Simulation summary

monoclinic Ga₂NAs (Cm) (+0.5% biaxial strain in the (001) plane) was studied in DFT (r2SCAN), where its cell volume per atom equals 16.6 Å³ per atom. Within PBE+D3(BJ), trigonal Cs₅RbF₆ (P3̄m1) is found to have a cell volume per atom of 26.9 Å³ per atom. CoAuSn4 (C2/m) was studied in rev-vdW-DF2, where its cell volume per atom equals 22.2 Å³ per atom. Ba2TiSnO6 (Pmm2) was studied in DFT-PBE, where its cell volume per atom equals 14.1 Å³ per atom. Within DFT-PBE, HoCo3BC3 (P63/m) is found to have a cell volume per atom of 10.3 Å³ per atom. monoclinic ordered Sn₀.₂₅Ge₀.₁₂₅Si₀.₆₂₅ (Cm) (+2% uniaxial strain along [100]) was studied in GFN1-xTB (tight binding), where its cell volume per atom equals 24.5 Å³ per atom. Fe3CoNi8 (P2/m) was studied in DFT (LDA), where its cell volume per atom equals 10.2 Å³ per atom. InGa2Bi3 (P3m1) (+0.75% biaxial strain in the (10-10) plane) was studied in PET-OMAD-S (machine-learned potential), where its cell volume per atom equals 34.0 Å³ per atom.